First-principles data

Calculations on BaAgIn6 in P4/mmm with optB88-vdW yield a ΔE_f of -0.25 eV per atom.
With LDA, we obtain for LaZr2NbO8 in I-4 (remark: doubtful: it includes the strain energy of another functional's geometry) a ΔE_f of -3.58 eV per atom.
Calculations on VAlC2 in P3m1 with r2SCAN yield a ΔE_f of -0.06 eV per atom.
Calculations on K2SnCl2I4 in C2/m with rev-vdW-DF2 yield a ΔE_f of -1.31 eV per atom.
With r2SCAN, we obtain for Ni2CuSn in I4/mmm a ΔE_f of -0.10 eV per atom.
Calculations on Sr2SeH2 in I4/mmm with r2SCAN yield a ΔE_f of -1.30 eV per atom.
Calculations on Sr2GaBiO6 in C2/m with HSE06 (remark: doubtful: it includes the strain energy of another functional's geometry) yield a ΔE_f of -2.02 eV per atom.
Calculations on H2MgO2 in Cm with optB86b-vdW yield a ΔE_f of -1.86 eV per atom. Experimentally, H2MgO2 (brucite, P-3m1) has a formation enthalpy of -221.9 kcal/mol (298 K).
Calculations on Hf4Al in I4/m with HSE06 yield a ΔE_f of -0.10 eV per atom.
Calculations on Al5P2As2Sb in R3m with PBEsol yield a ΔE_f of -0.39 eV per atom.
Calculations on InSiO3 in P-31m with r2SCAN yield a ΔE_f of -2.14 eV per atom.
With LDA, we obtain for CaZn3SeTeS2 in Pmm2 a ΔE_f of -0.94 eV per atom.
Calculations on Ag3Au3O4 in R-3m with AM05 yield a ΔE_f of 0.10 eV per atom.
With r2SCAN, we obtain for Pd5Hg in Cmmm a ΔE_f of -0.12 eV per atom.
Calculations on ZrNbFe2 in P4/mmm with r2SCAN yield a ΔE_f of 0.01 eV per atom.
With r2SCAN, we obtain for GaAl3InBAs6 in Cm a ΔE_f of -0.34 eV per atom.